Simulation summary

Compound & Symmetry & System & Functional & Computed Eg [eV] & observed \\
\hline
Sr2Sn & Fm-3m & - & HSE06 & 0.9 & - \\
OsLaSi3 & I4mm & -1% (001) biaxial strain & r2SCAN & 0.0 & - \\
W2GeSi3 & P4/nmm & - & HISS & 0.0 & - \\
Al2GaAs3 & I-4m2 & +2.4% (110) biaxial strain & LDA & 1.0 & - \\
Y6WO12 & R-3 & -1.2% uniaxial strain along [0001] & revTPSS & 3.3 & - \\
TaPd6Zn & P4/mmm & - & sX-LDA & 0.0 & - \\
Zn5MgS4Se2 & P3m1 & +2% (0001) biaxial strain & DD-PBE0 & 2.9 & - \\
ZnPdPtHf & I-4m2 & - & AM05 & 0.0 & - \\
Ti3GeO8 & C222 & - & PBE0 & 4.7 & - \\
Ta2W2Re & I4mm & - & HISS+SOC & 0.0 & - \\
BiYLa & Fmmm & - & HSE06 & 0.0 & - \\
ordered In0.25Ga0.5Al0.25Sb & R3m & - & r²SCAN+rVV10 & 0.3 & - \\
PtSi (platinum silicide) & C2/m & - & LDA (VWN) & 0.0 & PtSi (B31, Pnma): band gap = 0 eV (a metal, no gap) \\
Al2MgZn2 & I4/mmm & - & HISS & 0.0 & - \\
CaO2 & Cmcm & - & r2SCAN & 2.9 & - \\
AgCuBr2 & P-4m2 & - & HSE06 & 2.0 & - \\